First-principles data

DLPNO-CCSD(T)/CBS//B3LYP-D4 plus ωB97M-V/SMD solvation gives the aqueous cleavage of the Si-B bond of SiF3-BH3⁻ (a cluster model of boron-doped silicon) by F⁻ (3 further explicit waters, etchant at 1 mol/L, associative path) (remark: this method missed its lab check; the change with temperature is unreliable; continuum solvation is poor at so high a charge) a log10(k_Eyring/s⁻¹) per bond at 80 °C with 1 mol/L etchant of -10.7.
LC-ωPBE-D3(BJ)/SMD//B3LYP-D4 predicts that the aqueous cleavage of the Ga-N bond of GaCl2(H2O)-NHGa(OH)2(H2O) (a cluster model of GaN) by H3PO4 (3 further explicit waters, etchant at 1 mol/L, a path on which the metal first binds the new group) (remark: this method missed its lab check; the change with temperature is unreliable; the metal has fewer neighbors than in many solids, so may react far more easily than its film; the metal may hold too few waters; ωB97M-V's barriers on metals are below measured ones; forms with a further bridge, which can be much lower, were left out) has a log10(k_Eyring/s⁻¹) per bond at 80 °C with 1 mol/L etchant of 3.2 and a log10(k_Eyring/s⁻¹) per bond at 160 °C with 1 mol/L etchant of 4.0.
r²SCAN-D4/SMD//B3LYP-D4 gives the aqueous oxidation of the Si-H bond of SiF3-H by H2O2 with F⁻ (3 further explicit waters, etchant at 1 mol/L, its parts already together, multistep oxidation) (remark: this method missed its lab check; the change with temperature is unreliable) a log10(k_Eyring/s⁻¹) per bond at 80 °C with 1 mol/L pre-associated etchant of 4.3.
LC-ωPBE-D3(BJ)/SMD//B3LYP-D4 gives the aqueous cleavage of the Si-Ge bond of Si(GeH3)(OH)2-GeH3 (a cluster model of SiGe) by water (no further explicit waters, etchant at 1 mol/L, direct path with no adduct) (remark: this method missed its lab check; the change with temperature is unreliable; ωB97M-V's barriers for Ge and SiGe are far above those from measured etch rates) a common logarithm of the transition-state theory (TST) rate per bond per second in pure water at 80 °C of -9.1 and a common logarithm of the transition-state theory (TST) rate per bond per second in pure water at 160 °C of -5.8.